Calculated properties

Within HSE, BeHg4STe4 [Imm2, orthorhombic] is found to have a calculated band gap of 0.24 eV.
NaC2O2 [C2/m, monoclinic] was studied in DD-PBE0, where its calculated band gap equals 5.23 eV.
Within HSE, Sr2SH2 [P-3m1, trigonal] (using the Ba2SH2 cell parameters) (remark: doubtful: two programs disagree under PBEsol) is found to have a calculated band gap of 2.99 eV.
Within HSE12, IrPt [Pm-3m, cubic] is found to have a calculated band gap of 0.00 eV.
Ba4N2HBr [R-3m, rhombohedral] ((0001) in-plane biaxial strain of -1.5%) was studied in r2SCANh+SOC, where its calculated band gap equals 1.93 eV.
Within HSE, MoTeS4 [P2/m, monoclinic] (remark: doubtful) is found to have a calculated band gap of 0.29 eV.
Mg2CdZnTe3Se [Pmm2, orthorhombic] was studied in GW (G0W0 from HSE06), where its calculated band gap equals 2.54 eV.
Rh2CuAl [P4/mmm] was studied in r2SCAN+rVV10, where its calculated band gap equals 0.00 eV.
Mg2Ti4CN [P-3m1, trigonal] was studied in optB86b-vdW, where its calculated band gap equals 0.00 eV.
WSnO4 [Pnna, orthorhombic] ((001) in-plane biaxial strain of +1.5%) was studied in DD-r2SCANH, where its calculated band gap equals 2.87 eV. Experiment gives unstrained WSnO4 (α, orthorhombic, Pnna) a band gap of 1.7 eV.
Within DD-RSH-CAM+SOC, SrBiS2Cl [C2/m] is found to have a calculated band gap of 2.77 eV.
MgCdZn2S4 [I-42m, tetragonal] (ε_[110] = +1.5%, uniaxial) was studied in r²SCAN, where its calculated band gap equals 2.57 eV.
InSiO3 [P-31m, trigonal] was studied in PBEsol+D3(BJ), where its calculated band gap equals 1.91 eV.
AlBNAs [R3m, rhombohedral] ((11-20) in-plane biaxial strain of -3%) was studied in GGA-PBEsol, where its calculated band gap equals 0.00 eV.
Within CAM-B3LYP, Ba2TiSnO6 [Fm-3m, cubic] is found to have a calculated band gap of 7.85 eV.
YRhAu2 [P4/mmm, tetragonal] was studied in HSE, where its calculated band gap equals 0.00 eV.